Computed values

Q: What does r2SCAN give for a (30-1)-oriented Au₂Y₅ surface [C2/c]?
A: The E_vac − E_F is 3.10 eV.

Q: What does r2SCAN give for a (201)-oriented Co₂ZnZr₂ surface [P4/mbm]?
A: The E_vac − E_F is 4.02 eV.

Q: What does r2SCAN give for a (311)-oriented C15 Rh₂Sr surface?
A: The E_vac − E_F is 3.13 eV.

Q: What does r2SCAN give for the (10-12) surface of Hf3Nb2Ga3 [P63/mcm]?
A: The E_vac − E_F is 4.25 eV.

Q: What does r2SCAN give for a (10-14)-oriented Nb₃Sn₂Ti₃ surface [R32]?
A: The E_vac − E_F is 3.85 eV.

Task: estimate the r2SCAN result for a (110)-oriented NTaZr surface [P4/nmm].
Answer: E_vac − E_F 3.81 eV

Q: What does r2SCAN give for the (101) surface of Co4Pt [I4/m]?
A: The E_vac − E_F is 4.31 eV.

Q: What does r2SCAN give for the (110) surface of IrGe2 [Fm-3m]?
A: The E_vac − E_F is 4.74 eV.

Q: What does PBEsol give for the (0001) surface of Zr5Sn3 [P63/mcm]?
A: The E_vac − E_F is 3.39 eV.

Task: estimate the r2SCAN result for a (11-24)-oriented hexagonal dinickel silicide surface (ISPIN = 1).
Answer: E_vac − E_F 4.93 eV
As measured, Ni2Si (Pnma) has a work function of 4.94 eV.

Task: estimate the r2SCAN result for a (010)-oriented B₄Rh₅Sr₂ surface [Fmmm].
Answer: E_vac − E_F 2.37 eV

Task: estimate the r2SCAN result for the (001) surface of TbRh2Ge2 [I4/mmm].
Answer: E_vac − E_F 2.66 eV

Task: estimate the r2SCAN result for the (110) surface of InSn3Te4 [P4/mmm].
Answer: E_vac − E_F 4.31 eV

Q: What does r2SCAN give for a (121)-oriented Ba₂Rh₃Sn₅ surface [Ibam]?
A: The E_vac − E_F is 2.66 eV.

Task: estimate the PBEsol result for a (10-11)-oriented Fe₃Sn₂ surface [R-3m].
Answer: E_vac − E_F 4.60 eV

Task: estimate the r2SCAN result for a (001)-oriented ordered Hf₂.₅Zr₀.₅C₂ surface [C2/m].
Answer: E_vac − E_F 3.26 eV

Task: estimate the r2SCAN result for a (131)-oriented GaNb₃Si surface [Cmmm].
Answer: E_vac − E_F 4.20 eV

Q: What does r2SCAN give for a (011)-oriented Ca₂PtSi₂ surface [Immm]?
A: The E_vac − E_F is 2.81 eV.

Task: estimate the r2SCAN result for a (010)-oriented Ta₃Ti₂W surface [P-1].
Answer: E_vac − E_F 3.66 eV

Task: estimate the r2SCAN result for a (010)-oriented TiV₅ surface [C2/m].
Answer: E_vac − E_F 4.18 eV

Task: estimate the r2SCAN result for a (102)-oriented In₈Li₂Pt surface [P4/mmm].
Answer: E_vac − E_F 3.83 eV

Q: What does r2SCAN give for a (011)-oriented MgPRh₂ surface [Pnma]?
A: The E_vac − E_F is 4.17 eV.

Q: What does r2SCAN give for the (221) surface of YCu4Al [Cmmm]?
A: The E_vac − E_F is 3.87 eV.

Task: estimate the r2SCAN+rVV10 result for the (0001) surface of NdOsCl [P-3m1].
Answer: E_vac − E_F 4.47 eV

Task: estimate the r2SCAN result for a (111)-oriented CaCoSi₂ surface [P2₁/m] (ISPIN = 1).
Answer: E_vac − E_F 3.80 eV

Task: estimate the r2SCAN result for a (100)-oriented AlSbTa₆ surface [Pm-3].
Answer: E_vac − E_F 4.16 eV

Q: What does r2SCAN give for a (001)-oriented GeHfV surface [I4/mmm]?
A: The E_vac − E_F is 3.14 eV.

Task: estimate the r2SCAN result for a (103)-oriented GaZr₂ surface [I4/mcm].
Answer: E_vac − E_F 3.63 eV

Task: estimate the r2SCAN result for a (210)-oriented As₂MoNi₄ surface [P4₂/mnm] (ISPIN = 1).
Answer: E_vac − E_F 4.56 eV

Q: What does r2SCAN give for a (111)-oriented B₆Co₂₀V₃ surface [Fm-3m]?
A: The E_vac − E_F is 4.62 eV.

Q: What does r2SCAN give for a (20-1)-oriented Mo₂O₆Sc surface [P2₁/c]?
A: The E_vac − E_F is 4.99 eV.

Task: estimate the r2SCAN result for a (11-22)-oriented N₆Nb₅ surface [P6₃/mcm].
Answer: E_vac − E_F 4.03 eV